monoclinic arsenic tritelluride, H-on-Te substitution (H$_\text{Te}$), Wyckoff position 4i, 3-fold coordinated by As, average bond length 2.80 Å
functional: HSE06
shortest H–As bond length, q = +1: 1.54 Å
hydrogen displacement from the lattice site in the +1 charge state: 1.30 Å
shortest H–As bond length, q = -1: 1.53 Å
hydrogen displacement from the lattice site in the -1 charge state: 1.29 Å

CuAu-ordered Ga$_{0.5}$Al$_{0.5}$As, H at an interstitial site (H$_\text{i}$), ordered phase of the alloy
functional: r2SCAN
shortest H–As bond length, q = +1: 1.55 Å
shortest H–Al bond length, q = -1: 1.79 Å